First-principles data

## bare W(110), reaction Ru(EtCp)2 → C14H17Ru* + H* (by C-H scission; Ru(EtCp)2 = bis(ethylcyclopentadienyl)ruthenium) at a full inhibitor layer of aniline (bound by aniline → C6H6N* + ½ H2; 2.7 per nm²), less one molecule per cell,, 1.48 nm² cell
r2SCAN+rVV10 results
remark: not checked against measurements; a spectator ligand has slipped on or left its metal
reaction energy (from the separated reactants to the adsorbed products): -1.21 eV

## β-Si3N4(0001) with 6.0 OH and 6.0 NH per nm², carrying the product of O-H* + RuCp2 → O-Ru(C5H5)* + CpH, reaction Ru(C5H5)* + H2 → RuH(C5H5)* + H* (with that H on an atom that held the fragment), 1.50 nm² cell
ωB97M-V//r2SCAN+rVV10 results
remark: not checked against measurements; the slab has a lower form
reaction energy (from the separated reactants to the adsorbed products, with the surface annealed): -0.27 eV

## amorphous WO3 with 4.1 OH per nm² (a model of tungsten's native oxide), reaction O-H* + Hf(NMe2)4 → O-Hf(NMe2)3* + HNMe2 (Hf(NMe2)4 = tetrakis(dimethylamido)hafnium) at a full inhibitor layer of butylphosphonic acid (bound by BuPO3H2 + OH* → PC4H10O3* + H2O; 1.4 per nm²), 1.46 nm² cell
HSE06-D3(BJ)//r2SCAN+rVV10 results
remark: not checked against measurements; its electronic state is in doubt; may be too low, as electrons probably enter the slab's coarsely sampled conduction band; one patch of a glass that a learned potential made
reaction energy (from the separated reactants to the adsorbed products): -1.85 eV
reaction energy (from the separated reactants to the separated products): -1.30 eV

## TiN(111), with a full layer of O in the places of the next N, and H on one O in three, reaction Mo(PhEt)2 → MoC8H10(H)* + C8H10* (addition of the surface's O-H to its PhEt ligand and its Mo, with what it took from the surface in brackets, in which further bonds part too; Mo(PhEt)2 = bis(ethylbenzene)molybdenum), 1.62 nm² cell
RPBE//r2SCAN+rVV10 results
remark: not checked against measurements
reaction energy (from the separated reactants to the adsorbed products, with the surface annealed): 0.68 eV

## clean Ru(0001) surface, reaction Hf(MeCp)2Me(OMe) → C14H19HfO* + H* (by C-H scission; Hf(MeCp)2Me(OMe) = methoxo(methyl)bis(methylcyclopentadienyl)hafnium), 1.01 nm² supercell
optB88-vdW//r2SCAN+rVV10 results
remark: not checked against measurements; other bonds change too
reaction energy (from the separated reactants to the adsorbed products): -2.44 eV

## hydroxylated rutile SnO2 (110) slab with 4.7 terminal OH/nm² and 4.7 bridging OH/nm², reaction O-H* + Hf(NMe2)4 → O-Hf(NMe2)3* + HNMe2 (Hf(NMe2)4 = tetrakis(dimethylamido)hafnium), 1.29 nm² supercell
optB88-vdW//r2SCAN+rVV10 results
remark: not checked against measurements; includes a surface proton's move; sensitive to the slab's thickness
reaction energy (from the separated reactants to the adsorbed products): -2.28 eV
reaction energy (from the separated reactants to the separated products): -1.92 eV
desorption energy of the gaseous product: 0.35 eV

## Mo(110), with half a layer of O in threefold hollows (2×1), reaction [C4H9S]* + Ru(EtCp)2 → EtCp* + [C4H9S]Ru(EtCp) (Ru(EtCp)2 = bis(ethylcyclopentadienyl)ruthenium) at a full inhibitor layer of butanethiol (bound by BuSH → C4H9S* + ½ H2; 5.0 per nm²), less one molecule per cell,, 1.82 nm² cell
r2SCAN+rVV10 results
remark: not checked against measurements; the reference layer relaxed to a lower form
reaction energy (from the separated reactants to the separated products): 3.41 eV

## amorphous HfO2 with 6.7 OH per nm², reaction [C3H7O]* + Hf(NMe2)4 → NMe2* + [C3H7O]Hf(NMe2)3 (Hf(NMe2)4 = tetrakis(dimethylamido)hafnium) at a full inhibitor layer of isopropanol (bound by iPrOH + OH* → C3H7O* + H2O; 5.0 per nm²), less one molecule per cell,, 1.19 nm² cell
HSE06-D3(BJ)//r2SCAN+rVV10 results
remark: not checked against measurements; one patch of a glass that a learned potential made
reaction energy (from the separated reactants to the adsorbed products): -0.20 eV
reaction energy (from the separated reactants to the separated products): 0.53 eV

## a-Al2O3 (7.2 OH/nm²) bearing O-MoOF3* from O-H* + MoOF4 → O-MoOF3* + HF, reaction MoOF3* + H2 → MoHF3(OH)*, 1.11 nm² supercell
ωB97M-V//r2SCAN+rVV10 results
remark: not checked against measurements; one patch of a glass that a learned potential made; the slab has a lower form
reaction energy (from the separated reactants to the adsorbed products): 0.83 eV

## OH-terminated amorphous SiO2 (4.1 OH nm⁻²), reaction O-H* + Ru(EtCp)2 → O-Ru(EtCp)* + EtCpH (Ru(EtCp)2 = bis(ethylcyclopentadienyl)ruthenium) at a full inhibitor layer of (dimethylamino)dimethyl(3,3,3-trifluoropropyl)silane (bound by SiMe2(C2H4CF3)(NMe2) + H* → SiC5H10F3* + C2H7N; 2.1 per nm²), 1.45 nm² supercell
ωB97M-V//r2SCAN+rVV10 results
remark: not checked against measurements; one patch of a glass that a learned potential made; the slab has a lower form
reaction energy (from the separated reactants to the adsorbed products): 1.32 eV

## clean Cu(111) surface, reaction Ru(PhEt)(Et-chd) → Ru(PhEt)* + Et-chd* (Ru(PhEt)(Et-chd) = (1-ethyl-1,4-cyclohexadiene)(ethylbenzene)ruthenium) at a full inhibitor layer of acetylacetone (enol) (bound by Hacac → C5H7O2* + ½ H2; 2.7 per nm²), less one molecule per cell,, 1.48 nm² supercell
r2SCAN+rVV10 results
remark: not checked against measurements; a spectator ligand has slipped on or left its metal; the inhibitors move aside, over an unknown barrier
reaction energy (from the separated reactants to the adsorbed products): 0.07 eV

## amorphous MoO3 with 4.1 OH per nm² (a model of molybdenum's native oxide), reaction [C5H4N]H* + Hf(NMe2)4 → [C5H4N]Hf(NMe2)3* + HNMe2 (Hf(NMe2)4 = tetrakis(dimethylamido)hafnium) at a full inhibitor layer of pyridine (bound by pyridine → C5H4N* + H*; 2.0 per nm²), 1.46 nm² cell
rev-vdW-DF2//r2SCAN+rVV10 results
remark: not checked against measurements; a structure isn't fully relaxed; one patch of a glass that a learned potential made
reaction energy (from the separated reactants to the adsorbed products): -1.87 eV
reaction energy (from the separated reactants to the separated products): -1.31 eV

## disordered RuO2 layer on Ru(0001), with 3.8 OH per nm² (a model of ruthenium's native oxide), reaction Mo(NtBu)2(NMe2)2 → C12H29MoN4* + H* (by C-H scission; Mo(NtBu)2(NMe2)2 = bis(tert-butylimido)bis(dimethylamido)molybdenum), 1.57 nm² supercell
optB88-vdW//r2SCAN+rVV10 results
remark: not checked against measurements; its electronic state is in doubt; one patch of a glass that a learned potential made
reaction energy (from the separated reactants to the adsorbed products, with the surface annealed): -2.63 eV

## silicon (100)-(2×1) surface in which every dimer carries one NH2 group and one hydrogen atom (NH2 always on the same side of the row), reaction MoO2Cl2 → MoOCl2* + O*, 1.18 nm² supercell
HSE06-D3(BJ)//r2SCAN+rVV10 results
remark: not checked against measurements; its electronic state is in doubt
reaction energy (from the separated reactants to the adsorbed products, with the surface annealed): -2.93 eV

## hydroxylated h-La2O3(0001) with 10.0 OH nm⁻², reaction O-H* + Ru(EtCp)2 → O-Ru(EtCp)* + EtCpH (Ru(EtCp)2 = bis(ethylcyclopentadienyl)ruthenium), 1.20 nm² supercell
r2SCAN+rVV10 results
remark: not checked against measurements; the slab has a lower form; the surface has many forms, and lower ones may exist
reaction energy (from the separated reactants to the adsorbed products): 0.87 eV
reaction energy (from the separated reactants to the separated products): 1.72 eV
desorption energy of the gaseous product: 0.84 eV

## clean (100) surface of TiC, reaction [C4H9S]* + Ru(EtCp)2 → EtCp* + [C4H9S]Ru(EtCp) (Ru(EtCp)2 = bis(ethylcyclopentadienyl)ruthenium) at a full inhibitor layer of butanethiol (bound by BuSH → C4H9S* + H*; 2.5 per nm²), less one molecule per cell,, 1.21 nm² supercell
optB88-vdW//r2SCAN+rVV10 results
remark: not checked against measurements
reaction energy (from the separated reactants to the separated products): 1.94 eV